DFT results

compound & space group & system & functional & remark & result \\
\hline
F-terminated Si(100)-(2×1) (one F per dimer atom) & - & surface F atom (bonded to Si, and to Zr of the adsorbate; 0.3 Å above the adsorbate-free surface's top heavy atom) beside intact adsorbed ZrCp(NMe2)3, θ = 0.85 nm⁻² & r²SCAN on r²SCAN+rVV10 geometries & at best metastable, as a reacted form is lower & ground-state Bader charge of F -0.86 e; Bader charge of F with the core hole (hole charge included) -0.09 e \\
an O vacancy with added 2 F near the interface of orthorhombic HfO2(100) on amorphous SiO2 & - & 0.7 Å into the orthorhombic HfO2 from interface 1 & r²SCAN & one site in one model; includes a wider rearrangement of the stack; not checked against measurements & binding energy (positive if bound) relative to 2 separate atoms of interstitial F 4.6 Å into the orthorhombic HfO2 (Fermi level at the CBM of orthorhombic HfO2) 1.83 eV \\
the reaction AlCl3* → AlCl2* + Cl* on Al-terminated θ-CuAl2(001) precovered with 2.2 dmap per nm² & - & 1.83 nm² cell, dmap: 1-dimethylamino-2-propoxide & optB88-vdW//rev-vdW-DF2 & the same calculation in rev-vdW-DF2 missed its lab check on clean surfaces' barriers; the surface itself rearranges; the layer rearranges into a higher form than its reference, and a lower one may exist & forward barrier E_a,fwd, referenced to the adsorbed reactant 0.57 eV \\
an O vacancy near the interface of SiO2 on Si(001) (model 3) & - & 1.8 Å into the amorphous SiO2 from interface 1 & r²SCAN & one site in one model; shallow levels aren't counted & stable charge state throughout the Si band gap 0.00 e \\
Al0.5Ga0.5N(0001) covered with H & - & reaction H* + H* → H2(g) (recombinative desorption) at two neighbouring top atoms (Ga-H and Ga-H), H on three of every four top atoms, 1.02 nm² cell & rev-vdW-DF2//r²SCAN+rVV10 & not checked against measurements; one random arrangement of the alloy & reaction energy ΔE with the products at infinite separation 2.23 eV; reaction energy excluding product desorption 1.95 eV; ΔE for desorption of the volatile product 0.28 eV \\
SiH4 adsorbed on Si-terminated C54-TiSi2(111) precovered with 6.6 I per nm² & - & 1.36 nm² cell & rev-vdW-DF2 & this method missed its lab check on clean surfaces; the surface itself rearranges; an adsorbed state may be short-lived; a pose with a barely broken bond is lower & ΔE_ads relative to the clean surface (positive = weaker adsorption) 0.00 eV \\
cubic diindium trioxide & - & Ga_In–F_i complex, charge 0, spin 1/2, on the In site with 6 O at a mean 2.18 Å, about C1 symmetry, nucleus: Ga with 6 O at 1.93 to 2.12 Å, part of the defect, 1.95 Å from the atom with the most spin & DD-PBE0 on HSE06 geometries & - & ⁶⁹Ga quadrupolar coupling constant C_Q -20.6 MHz; net spin within the atom's Voronoi cell -0.009 electrons \\
amorphous SiO2 with 4.1 OH/nm² & - & band of the Si-O stretch of OH bonded to Mo and Si (one mode per cell) at the reacting site before the step O-H* + O-MoCl4* → (O)2MoCl3* + HCl (earlier: MoCl5 binds at O-H and loses Cl as HCl), in-plane cell area of 1.5 nm² & GGA-PBEsol & not checked against measurements; one small patch, and a learned potential made the glass; less sure, as it couples to atoms that were held & out-of-plane IR intensity per cell 52 km/mol \\
Si–O bond-breaking reaction of the SiO2 model cluster Si(OH)F2-OSi(OH)3 with HF and H3PO4 in water & - & associative mechanism, 3 additional explicit waters, preformed etchant complex at 1 mol/L & PBE0-D3(BJ)/SMD//B3LYP-D4 & this method missed its lab check; the change with temperature is unreliable & log10 of the reaction rate per bond in 1/s from the Eyring equation at 80 °C with the preassociated etchant complex at 1 M 5.8; log10 of the reaction rate per bond in 1/s from the Eyring equation at 160 °C with the preassociated etchant complex at 1 M 4.9 \\
(-111)-oriented monoclinic HfO2 after surface hydroxylation (2.3 × 10¹⁴ terminal and 2.3 × 10¹⁴ bridging OH groups/cm²) & - & I atom (bonded to Ti) of intact adsorbed TiI4, θ = 0.76 nm⁻² & PBEsol ΔSCF on r²SCAN+rVV10 geometries & its lab check passed, but had no case like this; a bond of the surface opens & binding energy E_b of the iodine 3d5/2 level with respect to the vacuum level of the surface without adsorbates (calibrated to one measured line) 624.58 eV \\
SiFI* dissociation to SiF* + I* on the Ti5Si3(0001) surface exposing both Si and Ti & - & - & rev-vdW-DF2 & not checked against measurements; the program warned about an electronic state & reaction energy with each species adsorbed separately -0.90 eV \\
CH3CH2I(ads) → CH3CHI(ads) + H(ads) on Ru(0001) at a CH2CHCHCH2 precoverage of 2.0 nm⁻² & - & in-plane cell area 1.02 nm² & rev-vdW-DF2 & not checked against measurements; an adsorbed state may be short-lived & reaction energy with each species adsorbed separately 1.46 eV \\
surface reaction MoCl5(ads) + B(ads) → MoCl4(ads) + BCl(ads) on Mo(321) bearing 16.2 preadsorbed B per nm² & - & in-plane cell area 1.11 nm² & RPBE//rev-vdW-DF2 & the search may have missed a lower arrangement of the layer; the clean surface was searched harder than the layer & change in transition-state energy from the clean surface, with both energies relative to the gas 2.52 eV \\
AlN:As (wurtzite, 2.08% of anion sites substituted) & - & no applied stress or strain, modeled with an Al48N47As cell & DFT-LDA & - & c-axis longitudinal speed of sound under open-circuit conditions 10.75 km s⁻¹ \\
CH3CH2CH2CH adsorbed on Al-terminated Ni2Al3(10-11) & - & - & rev-vdW-DF2 & this method missed its lab check & formation energy referenced to gas-phase CH4 and H2 2.03 eV \\
amorphous indium gallium oxide with an atomic In:Ga ratio of 1:5 & - & O atom (bonded to 1 In and 2 Ga; 2.62 Å from the defect) at interstitial H (charge +1; as a hydroxyl; nearest metals Ga at 2.4 Å, Ga at 2.5 Å, In at 2.5 Å, Ga at 2.7 Å and Ga at 3.3 Å) & HSE06 on r²SCAN geometries & such values missed their lab check; a learned potential made the glass & ¹⁷O NMR quadrupolar coupling parameter C_Q -3.98 MHz \\
molybdenite (moly disulfide) & P63/mmc, hexagonal & C_S center, 2H polytype, at the measured lattice, charge -1, C3v symmetry, local vibrational mode: the highest of 2, 2-fold degenerate & RPBE & - & mode frequency (harmonic) 583 cm-1 \\
trinickel silicide & Pm-3m, cubic & vacancy-mediated migration of Pt, occupying the Ni lattice site, associated with a missing Ni atom & r²SCAN & - & Q_Bader(Pt), lowest-energy state -1.09 e; m_Pt, lowest-energy state 0 μ_B; relaxation volume in the lowest-energy state 2.6 Å³; closest Pt-Si contact in the lowest-energy structure 2.43 Å; closest Pt-Ni contact in the lowest-energy structure 2.49 Å \\
(0001)-oriented α-Al2O3 with a hydroxylated surface (15.3 bridging OH sites/nm²) & - & band of the Al-O stretch of OH bonded to two Al (one mode per cell) at the reacting site after the step O-H* + SiMe3Cl → O-SiMe3* + HCl, in-plane cell area of 1.4 nm² & HSE06-D3(BJ) & the product may have lower forms & average length of the stretching bonds 1.805 Å \\
transition state for the gas-phase protolysis reaction Ga(C2H5)2I + HI → Ga(C2H5)I2 + C2H6 & - & on the singlet potential energy surface & ωB97X-D3(BJ) & - & interatomic distance R(H-C) of the incipient bond 1.63 Å; MBO of the forming H–C bond 0.19 \\
InN(0001) 2×2 (N adatoms, H-covered) & - & reaction GeH4(g) + H* → GeH3* + H2(g) (exchange with a surface group; the molecule's H atom bonds to the surface group's H atom, and the rest of the molecule stays on the surface) at a surface N adatom, A = 1.30 nm² per surface cell & r²SCAN+rVV10 & - & zero-point energy correction to the activation energy from the adsorbed state -0.02 eV; zero-point correction to E_TS, with the separated reactants as the zero of energy 0.00 eV; ΔE_ZPE of adsorption, prior to reaction 0.02 eV; zero-point correction to ΔE_rxn, from the separated reactants to the separated products -0.17 eV \\
the second intermediate in the aqueous cleavage of the Hf-O bond of Hf(OH)3-OHf(OH)3 (a cluster model of HfO2) by H3PO4 & - & 2 further explicit waters, etchant at 1 mol/L, a path on which the metal first binds the new group; at this point: with the bond whole and a new group other than water on the metal & B3LYP-D4/C-PCM & - & internuclear distance of the scissile Hf–O bond to the leaving group 1.991 Å \\
amorphous multicomponent oxide with In, Ga and Zn cations in a mole ratio of 4:1:1 & - & O atom (bonded to 3 In at 2.08 to 2.14 Å), quenched sample no. 5, free of defects & LAK on r²SCAN geometries & such values missed their lab check; a learned potential made the glass & ¹⁷O NMR quadrupolar coupling parameter C_Q 3.78 MHz \\
reaction acac* → CH3CCHC(CH3)O* + O* on Al/Cu-terminated η2-CuAl(001) (axes b < c < a) & - & acac: acetylacetonate & rev-vdW-DF2 & - & stretched C-O bond length in the TS geometry (bond breaking) 1.98 Å; imaginary frequency of the transition state (magnitude, rigid slab) 260 cm-1; net adsorbate charge at the transition state from Bader analysis -2.53 e; ΔE_ZPE‡ for the forward reaction -0.06 eV \\